We ran DFT-PBEsol on a (11-20) slab of trigonal MnFeNi (P3m1, #156) (6.1 Å film) (remark: doubtful: a missing or small moment may come from starting with too little spin, or none) and found that its work function is 4.55 eV.

We ran DFT-PBE on a neutral Sb-on-Te antisite (3-fold site) in a sheet of Sb2Te3 (35-atom cell) (remark: doubtful) and found that its work function is 4.96 eV.